Calculated properties

| formula | symmetry | system | theory | theoretical bandgap energy [eV] |
|---|---|---|---|---|
| C12H30I4N2 | C2/m | at 6 GPa | WC | 1.3 |
| SrPb₅Te₆ | C2/m | -3% biaxial strain in the (001) plane | revPBE0 | 2.0 |